Cu3Ti/amorphous Al2O3 / DFT-r2SCAN (remark: a learned potential made the glass; this method failed a lab check: effective work function on HfO₂) / effective work function 3.808 eV
TiH2(101) [I4/mmm] on Ba3GeO(010) [Pnma] / r²SCAN+rVV10 / shortest interatomic distance across the interface 1.84 angstrom / interface dipole 2.45 eV
Cu3Au(111)/Sr-terminated SrZrO3(101) (orthorhombic perovskite structure) interface / r²SCAN+rVV10 with HSE06 band edges / n-type barrier height 1.98 eV
crystalline MoAlN2 on amorphous ZrO2 with 2 O/nm² between them / DFT-r2SCAN (remark: a learned potential made the glass; this method failed its lab check) / effective work function 4.072 eV
AlN(10-10) with a MoNi3 overlayer / r²SCAN with HSE06 band edges (remark: this method failed its lab check) / n-type barrier height 2.87 eV / p-type barrier height 2.74 eV
NaI(110) [Fm-3m]/Cu2S(100) [P4_32_12] interface / r²SCAN+rVV10 with HSE06 band edges / valence band step from Cu2S to NaI -1.18 eV / conduction band step from Cu2S to NaI 1.97 eV
Pmmn Cu3Sn(100) on I4/mmm Sr4P2O(101) / r²SCAN+rVV10 with HSE06 band edges (remark: this method failed a lab check: a barrier's change between two metals on one substrate) / n-type barrier height 0.74 eV / p-type barrier height 1.16 eV
Co(0001) [P6_3/mmc] on W(111) [Pm-3n] / r²SCAN+rVV10 / work of separation W_sep 4.94 J m⁻² / shortest interatomic distance across the interface 2.42 angstrom / contact potential difference Φ(Co) − Φ(W) 0.75 eV